Calculated properties

Calculations on rock-salt SiC (space group Fm-3m) with GGA-PBE (remark: doubtful: it includes the strain energy of another functional's geometry) yield a relative energy E_rel (reference: P3m1 structure) of 736.9 meV per atom.